r2SCAN on HSE06 geometries gives C at an interstitial site (C$_\text{i}$) in m-ZrO$_2$ (charge +1, spin 1/2, about C1 symmetry, nucleus: O with 1 C at 1.40 Å and 3 Zr at 2.18 to 2.35 Å, 1.4 Å from the atom with the most spin) (remark: this charge is never the stable one; in a test radical the isotropic part was over 25% off the all-electron value) an isotropic ¹⁷O hyperfine coupling a of -21.7 MHz and an axial ¹⁷O hyperfine coupling b (A∥ = a + 2b) of -13.8 MHz.
PBEsol on HSE06 geometries gives the F-H pair (F$_\text{i}$–H$_\text{i}$) in InGaZnO$_4$ (P2/m, no. 10) (Ga and Zn ordered in rows, charge +1, spin 1/2, about C1 symmetry, nucleus: O with 2 Ga at 1.81 to 2.07 Å and 1 Zn at 2.02 Å, 2.25 Å from the atom with the most spin) (remark: a lower, rearranged state exists) an isotropic ¹⁷O hyperfine coupling a of -24.8 MHz, an axial ¹⁷O hyperfine coupling b (A∥ = a + 2b) of -53.9 MHz, a quadrupole coupling eQVzz/h of ¹⁷O of -3.74 MHz and a net spin on the atom (in its Voronoi cell) of 0.335 electrons.
HSE06 gives Ag at the Si position (AgSi) in alpha-quartz SiO$_2$ (P3$_2$21, no. 154) (charge 0, spin 1/2, about C2 symmetry, nucleus: O with 1 Si at 1.65 Å and 1 Ag at 2.05 Å, with the most spin, mean of 2 alike) (remark: HSE06, which gave the structure, may spread the hole too far) an isotropic ¹⁷O hyperfine coupling a of -8.55 MHz, an axial ¹⁷O hyperfine coupling b (A∥ = a + 2b) of -76.8 MHz, a quadrupole coupling eQVzz/h of ¹⁷O of -11.6 MHz, a field-gradient asymmetry η of 0.57, a net spin on the atom (in its Voronoi cell) of 0.466 electrons and a net s spin on the atom (in its PAW sphere) of 0.005 electrons.
DD-PBE0 on HSE06 geometries predicts that Ti on Hf's site in HfZrO4 (Pc) (polar orthorhombic phase, Hf and Zr in alternate (001) planes, charge +2, spin 1, about C1 symmetry, nucleus: O with 1 Ti at 1.94 Å, 2 Zr at 2.16 to 2.36 Å and 1 Hf at 2.31 Å, 2.66 Å from the atom with the most spin) (remark: a lower, rearranged state exists) has an isotropic ¹⁷O hyperfine coupling a of -2.48 MHz, an axial ¹⁷O hyperfine coupling b (A∥ = a + 2b) of -2.85 MHz, a quadrupole coupling eQVzz/h of ¹⁷O of 1.30 MHz and a net spin on the atom (in its Voronoi cell) of 0.031 electrons.
PBEsol on HSE06 geometries gives the Si-vacancy pair (SiAl–VO) in α-Al$_2$O$_3$ (R$\bar{3}$c, no. 167) (charge 0, spin 1/2, about C1 symmetry, nucleus: O with 1 Si at 1.78 Å and 3 Al at 1.86 to 2.03 Å, 1.78 Å from the atom with the most spin) (remark: this charge is never the stable one) an isotropic ¹⁷O hyperfine coupling a of -41.6 MHz, an axial ¹⁷O hyperfine coupling b (A∥ = a + 2b) of -4.40 MHz, a quadrupole coupling eQVzz/h of ¹⁷O of 2.90 MHz and a net spin on the atom (in its Voronoi cell) of 0.028 electrons.
PBEsol on HSE06 geometries predicts that the vacancy-vacancy pair (VLa–VO) in hexagonal La$_2$O$_3$ (charge -2, spin 1/2, on the O site with 4 La at a mean 2.39 Å, about Cs symmetry, nucleus: O with 6 La at 2.61 to 2.81 Å, 6.52 Å from the atom with the most spin, mean of 2 alike) has an isotropic ¹⁷O hyperfine coupling a of -8.20 MHz, an axial ¹⁷O hyperfine coupling b (A∥ = a + 2b) of -0.97 MHz, a quadrupole coupling eQVzz/h of ¹⁷O of 0.42 MHz and a net spin on the atom (in its Voronoi cell) of 0.010 electrons.
r2SCAN on HSE06 geometries predicts that Y on Hf's site next to a vacancy of O in monoclinic HfO2 (P21/c) (charge 0, spin 1/2, on the O site with 3 Hf at a mean 2.08 Å, about C1 symmetry, nucleus: O with 3 Hf at 2.04 to 2.18 Å, 3.73 Å from the atom with the most spin) (remark: in a test radical the isotropic part was over 25% off the all-electron value) has an isotropic ¹⁷O hyperfine coupling a of -10.3 MHz and an axial ¹⁷O hyperfine coupling b (A∥ = a + 2b) of -1.94 MHz.
r2SCAN on HSE06 geometries predicts that a missing Mg atom (VMg) in rock-salt MgO (charge 0, spin 1, about D4h symmetry, nucleus: O with 5 Mg at 2.14 to 2.23 Å, with the most spin, mean of 2 alike) (remark: HSE06, which gave the structure, may spread the hole too far; in a test radical the isotropic part was over 25% off the all-electron value) has an isotropic ¹⁷O hyperfine coupling a of -38.6 MHz and an axial ¹⁷O hyperfine coupling b (A∥ = a + 2b) of -45.7 MHz.